Calculated properties

ZrTiN (Pmn2$_{1}$) / r²SCAN / magnetic moment per atom: 0.0 μ_B/atom